Calculated properties

Compound & Symmetry & Method & Result \\
\hline
Zr2PdC (zirconium palladium carbide) & No. 63 & r²SCAN & interband ε_2 at 3 eV 13; interband ε_2 at 5 eV 10 \\
CaMg5Au2 & Immm & r²SCAN & interband ε_2 at 3 eV 4.7; interband ε_2 at 5 eV 2.2 \\
Sc-Pd-In compound ScPd2In2 & No. 166 & r²SCAN & interband ε_2 at 3 eV 16; interband ε_2 at 5 eV 8.3 \\
La-Mg-Zn compound La8Mg2Zn & No. 12 & r²SCAN & interband ε_2 at 0.5 eV 105; interband ε_2 at 0.75 eV 63; interband ε_2 at 1 eV 46; interband ε_2 at 1.25 eV 38; interband ε_2 at 1.5 eV 34; interband ε_2 at 2 eV 22 \\